Simulation summary

rev-vdW-DF2 gives the reaction Cu(hfac)2* → Cu(hfac)* + hfac* on Al-terminated θ-CuAl2(001) precovered with 3.8 CH3 per nm² (1.83 nm² cell, hfac: hexafluoroacetylacetonate) (remark: the saddle has no imaginary mode on a rigid slab; the surface itself rearranges; the search may have missed a lower arrangement of the layer) a Cu–O distance in the transition state, breaking bond of 3.05 Å, a net Bader charge of the adsorbate at the transition state of -5.12 e and a ZPE difference between transition state and initial state of -0.01 eV. rev-vdW-DF2 gives the reaction CuO(dmap)* → Cu(dmap)* + O* on Cu(111) (dmap: 1-dimethylamino-2-propoxide) (remark: the saddle has no imaginary mode on a rigid slab) a Cu–O distance in the transition state, breaking bond of 2.65 Å, a net Bader charge of the adsorbate at the transition state of -1.17 e and a ZPE difference between transition state and initial state of -0.01 eV.